Computed values

Formula & Symmetry & Theory & Result \\
\hline
TlNdMo2O8 & P4/nnc & r²SCAN & hole mass (in the ab plane) 1.8 m_e; hole mass (along c) 9.1 m_e \\
C6H4Cl2N2O & C2/c & r²SCAN+rVV10 & hole mass (along b) 1.9 m_e; hole mass (at 16° from a) 36 m_e \\